Simulation summary

PBEsol gives a Ni-on-Pt substitution in Cu3Au-type Pt3Cr (on 1 of 24 sublattice sites) a substitution energy of 0.23 eV. r2SCAN-L gives a Pb-on-Ta substitution in tetragonal MoTaN (space group P4/nmm, No. 129) (on 1 of 8 sublattice sites) (remark: doubtful: it includes the strain energy of another functional's geometry) a substitution energy of 5.74 eV. SevenNet-l3i5 (machine-learned potential) gives an In-on-Hf substitution (13-fold site) in tetragonal Hf5Te4 (space group I4/m, No. 87) (on 1 of 15 sublattice sites) a substitution energy of 1.53 eV. PBEsol predicts that a Cr-on-Ti substitution (12-fold site) in tetragonal Ti5Te4 (space group I4/m, No. 87) (on 1 of 15 sublattice sites) has a substitution energy of 1.23 eV. PBEsol gives a W-on-vanadium substitution in L12 Co3V (on 1 of 8 sublattice sites) a substitution energy of 0.47 eV. r2SCAN+SOC predicts that an In-on-Au substitution in trigonal AuNi2Se3 (space group P-3m1, No. 164) (on 1 of 6 sublattice sites) (remark: doubtful: it includes the strain energy of another functional's geometry) has a substitution energy of -1.33 eV. SOGGA gives a Ge-on-Si substitution in orthorhombic PdScSi (space group Pnma, No. 62) (on 1 of 8 sublattice sites) (remark: doubtful: it includes the strain energy of another functional's geometry) a substitution energy of 0.21 eV. r²SCAN gives a Bi-on-Te substitution in monoclinic ZnFr2Te2 (space group C2/c, No. 15) (on 1 of 12 sublattice sites) a substitution energy of 2.20 eV. MS0 gives a Se-on-S substitution (next to 2 Cd and 2 Mg) in tetragonal ordered Mg0.25Cd0.75S (space group P-4m2, No. 115) (on 1 of 16 sublattice sites) (remark: doubtful: it includes the strain energy of another functional's geometry) a substitution energy of 0.29 eV. rMS-RPBEl predicts that a Nb-on-Te substitution (6-fold site) in beta-arsenic telluride (space group R-3m, No. 166) (on 1 of 21 sublattice sites) (remark: doubtful: it includes the strain energy of another functional's geometry) has a substitution energy of 1.23 eV. r2SCAN+SOC gives a Pb-on-Al substitution (next to 6 Al, 3 Hf and 3 Nb) in trigonal Al2NbHf3C2 (space group P3m1, No. 156) (on 1 of 8 sublattice sites) a substitution energy of 0.35 eV. WC gives Zr substituting for Nb in KNbO3 (space group Amm2) (1 in 8) (remark: doubtful: it includes the strain energy of another functional's geometry) a substitution energy of 0.18 eV. PBEsol gives an In-on-Zn substitution in orthorhombic ZnHf3O (space group Cmcm, No. 63) (on 1 of 6 sublattice sites) a substitution energy of 0.41 eV. r²SCAN gives a Ga-on-Si substitution in orthorhombic PdZrSi (space group Pnma, No. 62) (on 1 of 8 sublattice sites) a substitution energy of 0.81 eV. HSE06 predicts that a Ge-on-vanadium substitution in α-vanadium pentoxide (on 1 of 8 sublattice sites) (remark: doubtful: it relaxed to a cell whose proportions differ from the given one's by over 8%) has a substitution energy of 5.12 eV. r²SCAN gives Bi substituting for Te (site 3 of 5) in Pb4Sn2STe5 (space group P3m1) (1 in 20) (remark: doubtful) a substitution energy of 1.48 eV. optB88-vdW predicts that Ge substituting for Ga in GaAl2P3 (space group P31m) (1 in 6) (remark: doubtful: it includes the strain energy of another functional's geometry) has a substitution energy of 1.56 eV. LDA gives a Mo-on-Sn substitution in 4H-tin disulfide (space group P63mc, No. 186) (on 1 of 8 sublattice sites) (remark: doubtful: it includes the strain energy of another functional's geometry) a substitution energy of 0.24 eV. WC gives an In-on-Ag substitution (site 4 of 5) in rhombohedral Al3Ag5 (space group R3m, No. 160) (on 1 of 20 sublattice sites) (remark: doubtful: it includes the strain energy of another functional's geometry) a substitution energy of 0.15 eV. PBEsol gives a S-on-O substitution in tetragonal MoCs2OBr5 (space group I4mm, No. 107) (on 1 of 4 sublattice sites) a substitution energy of 2.35 eV. WC gives a Sb-on-As substitution in trigonal HfBaAs2O8 (space group P-3, No. 147) (on 1 of 6 sublattice sites) (remark: doubtful: it includes the strain energy of another functional's geometry) a substitution energy of 1.08 eV. r²SCAN gives a Sb-on-P substitution in monoclinic lithium barium phosphate (space group Cc, No. 9) (on 1 of 6 sublattice sites) (remark: doubtful: it includes the strain energy of another functional's geometry) a substitution energy of 6.08 eV. PET-MAD-S 1.6 (machine-learned potential) predicts that a Li-on-Mg substitution in hexagonal Sn3Pd3Mg2 (space group P63/mcm, No. 193) (on 1 of 8 sublattice sites) has a substitution energy of -0.16 eV. HSE06 gives a Ge-on-Si substitution (4-fold site) in cubic Co3Si7 (space group Im-3m, No. 229) (on 1 of 28 sublattice sites) a substitution energy of 0.41 eV.